rev-vdW-DF2 run on pristine (-111) facet of monoclinic-phase HfO2, ordered monolayer of the carboxylic acid C8H8O2 (R-COOH → RCOO* + H*, R = benzyl, H* on a surface anion), 4.58 molecules/nm², 2 per cell (remark: this kind of calculation missed its lab check; such tilts were far too large) finished: average tail tilt angle from the surface normal = 35.5 degrees
rev-vdW-DF2 run on wurtzite ZnO, clean (10-10) surface, ordered monolayer of the carboxylic acid C7H6O2 (R-COOH → RCOO* + H*, R = phenyl, H* on a surface anion), 2.39 molecules/nm², 2 per cell (remark: this kind of calculation missed its lab check; such tilts were far too large) finished: average tail tilt angle from the surface normal = 56 degrees
rev-vdW-DF2 run on bare (10-10) surface of AlN, ordered monolayer of the phosphonic acid C6H7O3P (R-PO(OH)2 → RPO3H* + H*, R = phenyl, H* on a surface anion), 4.32 molecules/nm², 2 per cell (remark: this kind of calculation missed its lab check; such tilts were far too large; protons moved, so the layer isn't quite the equation's product; the molecules pull a cation off the surface, and may etch it) finished: average tail tilt angle from the surface normal = 20 degrees
rev-vdW-DF2 run on bare (110) surface of RuAl, ordered monolayer of the sulfonic acid C10H5F17O3S (R-SO3H → RSO3* + ½ H2, R = 1H,1H,2H,2H-perfluorodecyl), 3.19 molecules/nm², 2 per cell (remark: this kind of calculation missed its lab check; r2SCAN+rVV10's magnetism here may be an artefact; such tilts were far too large) finished: average tail tilt angle from the surface normal = 37.5 degrees
rev-vdW-DF2 run on bare β-Ga2O3(010), ordered monolayer of the sulfonic acid C4H10O3S (R-SO3H → RSO3* + H*, R = butyl, H* on a surface anion), 2.91 molecules per nm², 2 per cell (remark: this kind of calculation missed its lab check; such tilts were far too large) finished: average tail tilt angle from the surface normal = 60.5 degrees
rev-vdW-DF2 run on bare Pt(111), ordered monolayer of the phosphonic acid C6H7O3P (R-PO(OH)2 → RPO3H* + ½ H2, R = phenyl), 4.28 molecules per nm², 2 per cell (remark: this kind of calculation missed its lab check; such tilts were far too large) finished: average tail tilt angle from the surface normal = 21 degrees
rev-vdW-DF2 run on bare Ir(111), ordered monolayer of the phosphonic acid C7H9O3P (R-PO(OH)2 → RPO3H* + ½ H2, R = benzyl), 3.93 molecules per nm², 2 per cell (remark: this kind of calculation missed its lab check; such tilts were far too large) finished: average tail tilt angle from the surface normal = 56 degrees
rev-vdW-DF2 run on bare tetragonal SrTiO3(001), TiO2-ended, ordered monolayer of the alcohol C18H38O (R-OH → RO* + H*, R = octadecyl, H* on a surface anion), 4.95 molecules/nm², 3 per cell (remark: this kind of calculation missed its lab check; such tilts were far too large; protons moved, so the layer isn't quite the equation's product) finished: average tail tilt angle from the surface normal = 30.7 degrees
rev-vdW-DF2 run on (111) face of bare gold, ordered monolayer of the phosphonic acid C6H2F5O3P (R-PO(OH)2 → RPO3H* + ½ H2, R = pentafluorophenyl), 3.43 molecules/nm², 2 per cell (remark: this kind of calculation missed its lab check; such tilts were far too large; without the herringbone reconstruction) finished: average tail tilt angle from the surface normal = 14.5 degrees
rev-vdW-DF2 run on pristine (001) facet of monoclinic-phase WO3, ordered monolayer of the carboxylic acid C7H5F9O2 (R-COOH → RCOO* + H*, R = 1H,1H,2H,2H-perfluorohexyl, H* on a surface anion), 3.69 molecules/nm², 2 per cell (remark: this kind of calculation missed its lab check; such tilts were far too large; protons moved, so the layer isn't quite the equation's product) finished: average tail tilt angle from the surface normal = 26.5 degrees